DFT results

normal As–As bond plus one extra O atom near the interface of Al2O3 with As-terminated In0.5Ga0.5As(001), in the In0.5Ga0.5As, 1.2 Å away from interface 1 with Al2O3, top (001) face, arsenic termination by HISS (remark: one site in one model; one charge is only metastable; the passivant doesn't stay bonded at the defect; a nearby site is lower; a lower state of another sort isn't counted; includes a wider rearrangement of the stack; the same calculation in HSE06 missed its lab check) => ε(0/-1) − E_VBM, In0.5Ga0.5As 1.56 eV